First-principles data

compound, symmetry, system, functional, remark, result
GaAl6P6As, R3m, -, r²SCAN, -, length of lattice vector a 3.892 Å; c 66.72 Å
BiSbTe2Se, -, sheet, r2SCAN+D3(BJ), -, EA 4.61 eV
RbNa5As2 (0 1 0), Immm, 13.4 Å thick film, sX-LDA, -, calculated minimum direct band gap 0.259 eV
AsSe2, C2/m, "sheet, 2 layers", HISS+SOC, doubtful, EA 3.90 eV
HfTaSi2C4, P3m1, -, HSE, -, density of states N(E) averaged over approximately EF ± 0.4 eV 0.229 states/eV per atom
VRh (1 0 0), Cmmm, 14.4 Å thick film, GGA-PBEsol, -, WF 4.63 eV
scheelite LuNbO4, I41/a, "(001) surface, 5.4 Å film", HISS, -, EA 2.38 eV
Mg2Zn3S4Se, Cm, "neutral zinc vacancy (next to 4 S), 30 atoms per supercell", DD-r2SCANH, -, calculated E_LUMO − E_HOMO 0.000 eV; maximum local spin moment 0.486 μB